Computed values

Task: estimate the r2SCAN result for a (001)-oriented surface of TaMnP (Pnma) (terminated by Mn over P).
Answer: tensile surface stress averaged over directions 2.0 N/m

Q: What does r²SCAN+rVV10 give for a (10-14)-oriented surface of SrGa2Sb2 (R-3m) (terminated by Ga over SrSb2)?
A: The tensile surface stress averaged over directions is 0.7 N/m.